We ran r2SCAN+rVV10 on 3R-WSe2 (R3m) and found that its modulus of rigidity is 36.2 GPa, its elastic modulus is 87.9 GPa, its negative ratio of transverse to axial strain is 0.22, its density is 9.13 g cm⁻³, its bulk modulus B is 37.4 GPa and its Ranganathan–Ostoja-Starzewski anisotropy index is 5.2. When WSe2 (P63/mmc) is measured, the Young's modulus is 258.6 GPa (monolayer) and the bulk modulus is 72 GPa. When WSe2 (hexagonal, P63/mmc) is measured, the density is 9 g/cm³.
We ran r²SCAN on MgGa5 (P-62m) and found that its EFG tensor eigenvalue Vzz for Mg is 0.19 ×10²¹ V/m², its η of the EFG at Mg is 0.00, its absolute value of the nuclear quadrupole coupling constant of magnesium is 0.913 MHz and its highest pure quadrupole resonance frequency of magnesium is 0.274 MHz.
We ran HSE06 on Zn3PBr2Cl (Pm) and found that its theoretical minimum direct band gap is 2.83 eV and its theoretical band gap with SOC is 2.83 eV.
We ran r2SCAN+rVV10 on Ba2NpCl8 (C2/m) and found that its electron effective mass along c is 9.9 m_e and its electron effective mass along b is 11 m_e.
When SmNi2B2 (C2/c) is calculated with r²SCAN, the electronic density of states at the Fermi level N(EF) is 0.44 per eV per atom.
When Sr3Ni2Zn2P4 (P-3m1) is calculated with r²SCAN, the modulus of rigidity is 46.6 GPa, the elastic modulus is 117 GPa, the negative ratio of transverse to axial strain is 0.25, the density is 4.78 g cm⁻³, the bulk modulus B is 77.3 GPa and the Ranganathan–Ostoja-Starzewski anisotropy index is 0.15.
We ran r²SCAN on La2Y4Ge3O2 (I4/mmm) and found that its volume dependence of the magnetic moment, ∂ln m/∂ln V is 1.20 and its bulk modulus B is 81.9 GPa.
We ran r²SCAN on La4Ga2N (I4/mmm) and found that its EFG tensor eigenvalue Vzz for Ga is 1.60 ×10²¹ V/m², its η of the EFG at Ga is 0.00, its absolute value of the nuclear quadrupole coupling constant of gallium is 6.60 MHz, its highest pure quadrupole resonance frequency of gallium is 3.30 MHz, its EFG tensor eigenvalue Vzz for N is 3.47 ×10²¹ V/m² and its η of the EFG at N is 0.00.
We ran r²SCAN on Hf3Fe2Rh (P4/mmm) and found that its intraband plasma frequency is 4.33 eV, its rms electron group velocity at EF is 5.10 ×10⁵ m/s, its electrical resistivity times electron MFP is 14.3 ×10⁻¹⁶ Ω m², its ħω_p,min is 4.30 eV, its largest intraband plasma frequency is 4.38 eV and its resistivity–mean free path product along the best axis is 14.2 ×10⁻¹⁶ Ω m².
When K2UTiN4 (P2/m) is calculated with r²SCAN, the DOS effective mass md* of the conduction band is 2.3 m_e, the NC (300 K) is 8.6e+19 cm^-3, the spacing of the two lowest CBs is 0.57 eV, the valence-band hole effective mass is 1.1 m_e, the hole density-of-states effective mass is 1.2 m_e and the VB effective density of states at 300 K is 3.5e+19 cm^-3.
When Ca2CuGeSi2 (Fmmm) is calculated with r²SCAN, the ρλ along the worst axis is 101 ×10⁻¹⁶ Ω m².
When Na3In3CrO8 (R-3m) is calculated with r2SCAN+U, the absolute value of the nuclear quadrupole coupling constant of indium is 159 MHz, the highest pure quadrupole resonance frequency of indium is 26.4 MHz, the EFG tensor eigenvalue Vzz for Cr is 11.2 ×10²¹ V/m², the η of the EFG at Cr is 0.01, the absolute value of the nuclear quadrupole coupling constant of chromium is 40.8 MHz and the highest pure quadrupole resonance frequency of chromium is 20.4 MHz.
When Prussian blue analogue CdPd(CN)6 is calculated with r²SCAN, the formation energy relative to the convex hull is 529 meV atom⁻¹, the cohesive energy is 5.23 eV atom⁻¹ and the density is 1.89 g cm⁻³. In the lab, CdPd(CN)6 (Fm-3m) shows a density of 1.92 g/cm³ (cubic Prussian blue analog).
We ran r2SCAN+rVV10 on K3Cu3Nb2S8 (C2/c) and found that its centre of gravity of the occupied S 3p states with respect to the top of the valence band is -2.74 eV.
We ran r2SCAN+U on NiMoO(PO4)2 (Pnma) and found that its me* is 4.30 m_e.
When C6H6NO8PrS (P-1) is calculated with r2SCAN+rVV10, the modulus of rigidity is 19.9 GPa, the elastic modulus is 51.5 GPa, the negative ratio of transverse to axial strain is 0.30, the density is 2.74 g cm⁻³, the bulk modulus B is 38.9 GPa and the Ranganathan–Ostoja-Starzewski anisotropy index is 3.7.